Calculated properties

formula	space group	system	functional	wavenumber of the lowest-lying optical phonon at the Brillouin zone centre (negative if imaginary) [cm^-1]
W2MoN3	P-6m2, #187	-	r2SCAN	85.49
ordered AlSb0.25As0.75	P-43m, #215	+0.75% biaxial strain parallel to (001)	PET-OMAD-S+D3(BJ) (machine-learned potential)	70.80
Ca2TiGeP4	I-4, #82	-	PET-OMAD-S (machine-learned potential)	71.87
ordered Ge0.5Sn2.5N4	I-4, #82	-	r2SCAN	84.38